Computed values

Co segregant at the coincidence interface between Cu(111) and β-Si3N4(0001), most favorable segregation site, 1 solute per 0.50 nm², supercell with 9:1 surface cells, rotation angle 0°, in-plane strains in Si3N4 of -0.3% and -0.3%; r²SCAN (remark: an idealized interface, with no sites tried inside the Si3N4); shortest Co-N distance from the solute 1.94 Å; shortest Co-Si distance from the solute 2.40 Å; shortest Co-Cu distance from the solute 2.45 Å; Bader charge of the Co solute 0.25 e; Hirshfeld magnetic moment of the Co solute 1.53 μB; Voronoi volume of the Co solute 12.0 Å³